Q: What does HSE06 give for a C atom (bonded to 1 H at 1.10 Å and 3 Si at 1.92 to 1.97 Å; bonded to the added H; 3.8 Å into the 4H-SiC from the interface at the Si face (0001) of 4H-SiC) at interstitial H (charge +1; 4.5 Å into the 4H-SiC from the interface at the Si face (0001) of 4H-SiC) in a stack of SiO2 on 4H-SiC(0001) and (000-1) (model 3) (remark: one small model of the interface)?
A: The IAO atomic charge of carbon in the electronic ground state is -1.00 e.